Simulation summary

hexagonal K₂HfH₆ [P6̄2m], (0001) plane strained biaxially by +1.5%
functional: DFT (r2SCAN)
strain normal to the (0001) plane: -0.257 %

trigonal AlB₇N₈ [P3m1], (0001) plane strained biaxially by -1%
functional: DFT (r2SCAN)
strain normal to the (0001) plane: 0.155 %

rhombohedral FrBe₂BO₃F₂ [R32], (0001) plane strained biaxially by +2%
functional: DFT (r2SCAN)
strain normal to the (0001) plane: -2.203 %

rhombohedral CdGaAsS [R3m], (0001) plane strained biaxially by +2%
functional: DFT (r2SCAN)
strain normal to the (0001) plane: -1.155 %

Al2BP3 [P3m1], -1.5% biaxial strain in the (0001) plane
functional: DFT (r2SCAN)
strain normal to the (0001) plane: 0.639 %

rhombohedral molybdenum triboride [R3̄m], (0001) plane strained biaxially by +1.6%
functional: DFT (r2SCAN)
strain normal to the (0001) plane: -1.125 %

trigonal nickel(II) perrhenate [P3̄m1], (0001) plane strained biaxially by +2%
functional: r²SCAN+rVV10
strain normal to the (0001) plane: -4.389 %

MgAl2SnO6 [R3], +0.5% biaxial strain in the (0001) plane
functional: DFT (r2SCAN)
strain normal to the (0001) plane: -0.290 %